Simulation summary

compound; space group; system; functional; remark; result
monoclinic Bi₇F₁₁O₅; C2; -; r2SCAN; -; calculated Kane energy of the transition across the least direct gap 0.29 eV
monoclinic AlInTe₃; Cc; -; r2SCAN; -; calculated Kane energy of the transition across the least direct gap 2.25 eV
orthorhombic CdHg₂Te₃; Imm2; -; r2SCAN; -; calculated Kane energy of the transition across the least direct gap 11.75 eV
monoclinic Cd₃SeTe₂; Cc; -; r2SCAN; -; calculated Kane energy of the transition across the least direct gap 7.24 eV
CaGa2Si2O8; P-1; gap: HSE06, wavelength: 589, thickness: 500; r2SCAN+rVV10; -; calculated Kane energy of the transition across the least direct gap 0.00 eV
Mg2SnSe4; Pnma; gap: HSE06, wavelength: 532, thickness: 500; r2SCAN; -; calculated Kane energy of the transition across the least direct gap 4.40 eV
orthorhombic Ca₂Si; -; -; r2SCAN; -; calculated Kane energy of the transition across the least direct gap 0.00 eV
SrZrO3; Pnma; -; r2SCAN; -; calculated Kane energy of the transition across the least direct gap 0.00 eV
orthorhombic As₂Si; Pnma; -; r2SCAN+D4; -; calculated Kane energy of the transition across the least direct gap 0.01 eV
monoclinic O₂₀SnTi₉; C2/m; -; r2SCAN; -; calculated Kane energy of the transition across the least direct gap 0.00 eV
monoclinic N₃PSi; P2₁; gap: HSE06, wavelength: 589, thickness: 500; r2SCAN; -; calculated Kane energy of the transition across the least direct gap 0.60 eV
Zn2Fe7O12; I41/amd; -; r2SCAN+U; -; "calculated Kane energy of the transition across the least direct gap 0.07 eV; calculated height of the onset of absorption above the band gap 2.01 eV; birefringence at 589 nm 0.001; refractive index at 589 nm 2.50"
trigonal CrO₆TbTe; P3̄1c; gap: HSE06, wavelength: 193, thickness: 500; r2SCAN+U; 4f levels left out; calculated Kane energy of the transition across the least direct gap 0.01 eV
orthorhombic Ge₂O₆Zr; Pbcn; -; r2SCAN; -; calculated Kane energy of the transition across the least direct gap 0.67 eV
Ag2HgSiTe4; I-42m; -; r2SCAN+rVV10; -; calculated Kane energy of the transition across the least direct gap 3.76 eV
trigonal AlInS₂; P3m1; -; r2SCAN; -; calculated Kane energy of the transition across the least direct gap 1.51 eV
cubic CaFe₃O₁₂Ti₄; Im3̄; -; r2SCAN+U; -; "calculated Kane energy of the transition across the least direct gap 0.00 eV; calculated height of the onset of absorption above the band gap 0.38 eV; birefringence at 589 nm 0.000; refractive index at 589 nm 2.91"
spinel In₂O₄Zn; Fd3̄m; gap: HSE06, wavelength: 532, thickness: 500; r2SCAN; -; calculated Kane energy of the transition across the least direct gap 0.00 eV
orthorhombic LaGaO3; Pnma; -; r2SCAN; -; calculated Kane energy of the transition across the least direct gap 2.29 eV
tetragonal FeNaO₂; P4₁2₁2; -; r2SCAN+U; -; "calculated Kane energy of the transition across the least direct gap 0.12 eV; calculated height of the onset of absorption above the band gap 0.05 eV; birefringence at 589 nm 0.032; refractive index at 589 nm 2.01"
orthorhombic In₂O₁₂W₃; Pbcn; -; r2SCAN; -; calculated Kane energy of the transition across the least direct gap 0.01 eV
Zn3(AsO4)2; P21/c; gap: HSE06, wavelength: 589, thickness: 500; r2SCAN; -; calculated Kane energy of the transition across the least direct gap 0.00 eV
Ruddlesden–Popper O₇Sr₃V₂; I4/mmm; -; r2SCAN+U; -; "calculated Kane energy of the transition across the least direct gap 0.00 eV; calculated height of the onset of absorption above the band gap 1.96 eV; birefringence at 589 nm 0.214; refractive index at 589 nm 2.61"
Sc3Al5O12; Ia-3d; gap: G0W0, wavelength: 193, thickness: 500; r2SCAN; -; calculated Kane energy of the transition across the least direct gap 0.00 eV